According to r²SCAN, Ca₂Mg₅As₃N₂ (space group #139) has a nearest neighbours (Mg–N) of 2.08 Å, a nearest neighbours (Ca–N) of 2.50 Å and a nearest neighbours (Mg–As) of 2.90 Å.
According to r²SCAN, FeRhIr4 (space group Pmmm) has an interband ε2 (0.5 eV) of 185, an interband ε2 (0.75 eV) of 122, an interband ε2 (1 eV) of 90, an interband ε2 (1.25 eV) of 69, an interband ε2 (1.5 eV) of 55 and an interband ε2 (2 eV) of 40.
At the r2SCAN+rVV10 level, Cs4HfS4 (space group I-42m) shows a calculated band gap of 3.36 eV.
At the r2SCAN+rVV10 level, BaSnSiSe₄ (space group #11) shows an electrons per atom (filled shells, Ba 5p) of 6.0, a band centre from the valence band top (filled shells, Ba 5p) of -12.81 eV, an electrons per atom (filled shells, Sn 5s) of 1.9, a band centre from the valence band top (filled shells, Sn 5s) of -5.13 eV, an electrons per atom (filled shells, Sn 5p) of 1.6 and an electrons per atom (filled shells, Si 3p) of 2.3.
According to r²SCAN, the barium copper oxide Ba₂Cu₃O₆ (space group #10) has an electron mass (at 7° from [101]) of 1.0 m_e, an electron mass (at 14° from [10−1]) of 4.2 m_e and an electron mass (along b) of 6.3 m_e.
At the r²SCAN level, Lu2Ge2O7 (space group P41212) shows a mean Bader basin volume (Lu) of 11.8 Å³, a mean Bader basin volume (Ge) of 7.8 Å³ and a mean Bader basin volume (O) of 14.2 Å³.
At the r2SCAN+U+rVV10 shifted to the HSE06 gap level, the sodium vanadium chloride Na₃VCl₆ (space group #5) shows a refractive index at 589 nm (perpendicular to the ab plane) of 1.71, a refractive index at 589 nm (along a) of 1.72 and a refractive index at 589 nm (along b) of 1.72.
At the r2SCAN+rVV10 level, the palladium platinum selenide PdPt₃Se₈ (space group #166) shows a formation energy of -0.40 eV per atom.
According to r2SCAN+rVV10, the palladium vanadium telluride Pd₃VTe₈ (space group #12) has a volume of 25.1 Å³ per atom.
According to r²SCAN, ScTaPd2Sn2 (space group Pmn21) has a mean electron effective mass of 0.74 electron masses.
According to r²SCAN, MgHf₂Nb intermetallic (space group #123) has a states at the Fermi level per eV per atom of its element (Hf 5d) of 1.07 and a states at the Fermi level per eV per atom of its element (Nb 4d) of 1.28.
At the r²SCAN level, Fe₂Ni₅Ir₂ intermetallic (space group #12) shows a formation energy of -0.02 eV per atom.
At the r2SCAN+rVV10 level, C₁₂H₁₂Cl₂N₂O₄S (space group #2) shows a field gradient Vzz (S) of -1.79 ×10²¹ V/m², a field gradient's asymmetry (S) of 0.74, a quadrupole coupling size (S) of 3.00 MHz and a highest NQR line (S) of 1.63 MHz.
According to r2SCAN+rVV10, FrKTe4 (space group P4/mmm) has a colour CIELAB (L*) of 86, a colour CIELAB (a*) of 0.00, a colour CIELAB (b*) of 0.00 and a colour CIELAB (C*) of 0.00.
According to r²SCAN, Ba₂Rh₃AgSn₄ intermetallic (space group #115) has a width of hyperbolic range of 0.00 eV and a mean interband ε2 from 800 to 2500 nm of 34.
At the r2SCAN + SOC level, Li₄Y₃AsS₈ (space group #166) shows a valence spin splitting of 0.00 meV, a valence spin splitting coefficient α of 0.00 eV Å, a conduction spin splitting of 0.00 meV and a conduction spin splitting coefficient α of 0.00 eV Å.
According to r²SCAN, Na₄GeS₄ (space group #114) has an electrons per atom (filled shells, Ge 4s) of 1.2, a band centre from the valence band top (filled shells, Ge 4s) of -9.38 eV, an electrons per atom (filled shells, Ge 4p) of 2.2, an electrons per atom (filled shells, S 3p) of 5.0 and a band centre from the valence band top (filled shells, S 3p) of -1.48 eV.
At the r²SCAN level, Ca₂AgFeO₃Se (space group #129) shows an energy above hull of 26 meV/atom, a cohesive energy of 4.90 eV/atom and a density of 5.12 g/cm³.
At the r²SCAN level, Zr₃O₃N₂ (space group #63) shows a hole mass (along a) of 0.47 m_e, a hole mass (along c) of 2.4 m_e and a hole mass (along b) of 4.3 m_e.
According to HSE06, ReO3-type scandium trifluoride has a calculated least direct gap of 9.31 eV and a calculated band gap with spin-orbit coupling of 8.78 eV.
According to r²SCAN, LaRuAsO (space group #129) has an elastic constant (C11) of 201 GPa, an elastic constant (C12) of 87.0 GPa, an elastic constant (C13) of 71.6 GPa, an elastic constant (C33) of 118 GPa, an elastic constant (C44) of 40.9 GPa and an elastic constant (C66) of 88.4 GPa.
At the HSE06 level, Sr2AlTiS5 (space group Cmc21) shows a calculated band gap of 2.40 eV.
According to r²SCAN, SrScAl₄ intermetallic (space group #216) has a mean Bader charge (Sr) of 1.15 e, a mean Bader charge (Sc) of 1.37 e and a mean Bader charge (Al) of -0.63 e.
According to r2SCAN+U+rVV10 shifted to the HSE06 gap, MnGeO₂Br (space group #11) has a refractive index at long wavelengths of 2.41, an electronic permittivity of 5.82, a refractive index at 589 nm of 2.01, a birefringence at long wavelengths of 0.701, a birefringence at 589 nm of 1.503 and an onset of direct absorption at 1 per μm of 1.71 eV.
At the r2SCAN+U+rVV10 shifted to the HSE06 gap level, the cesium sodium iron bromide CsNaFeBr₄ (space group #2) shows an onset of direct absorption at 1 per μm of 3.88 eV, a calculated onset above band gap of 0.30 eV, an onset of direct absorption at 10 per μm of 4.93 eV, a direct absorption at 589 nm of 0.00 per μm and an efficiency of an ideal solar cell 0.5 μm thick by direct absorption of 0.2 %.
At the r2SCAN+U level, the copper magnesium fluoride Cu₂MgF₆ (space group #58) shows an electrons per atom (filled shells, Cu 3d) of 9.1, a band centre from the valence band top (filled shells, Cu 3d) of -2.72 eV, an electrons per atom (filled shells, F 2p) of 5.8 and a band centre from the valence band top (filled shells, F 2p) of -2.94 eV.
At the r2SCAN+U level, the magnesium nickel niobium oxide Mg₃₀NiNbO₃₂ (space group #123) shows an electron mass (along c) of 38 m_e.
According to r²SCAN, the 119Sn Mössbauer spectrum of Ga2Sn2S5 (space group Pna21) has a mean isomer shift against CaSnO3 or SnO2 of 3.48 mm/s.
At the r²SCAN level, the manganese zinc nitride Mn₂ZnN (space group #160) shows a states at the Fermi level of 0.30 per eV per atom.
According to r²SCAN, the titanium nickel ruthenium boride Ti₉Ni₂Ru₁₈B₈ (space group #127) has a mean Bader charge (Ti) of 1.49 e, a mean Bader charge (Ni) of 0.17 e, a mean Bader charge (Ru) of -0.66 e and a mean Bader charge (B) of -0.24 e.
At the r²SCAN level, Ti₂NbIr intermetallic (space group #40) shows a field gradient Vzz (Nb) of 17.5 ×10²¹ V/m², a field gradient's asymmetry (Nb) of 0.01, a quadrupole coupling size (Nb) of 136 MHz and a highest NQR line (Nb) of 22.6 MHz.
At the r²SCAN level, Li2PaCl6 (space group P42/mnm) shows a nearest neighbours (Li–Cl) of 2.58 Å and a nearest neighbours (Pa–Cl) of 2.65 Å.